Calculated properties

Compound & Symmetry & Method & Remark & Electron effective mass [m_0] \\
\hline
monoclinic ordered Mg$_{0.25}$Cd$_{0.75}$S$_{0.75}$Se$_{0.25}$ & Cm & PBEsol & - & 0.14 \\
trigonal PbCdSnS$_{3}$ & P3m1 & HISS & doubtful & 0.27 \\
trigonal AcCuSO$_{6}$ & P312 & r2SCAN & - & 1.80 \\
rhombohedral Ba$_{2}$AuAs & R3m & HSE06 & - & 0.40 \\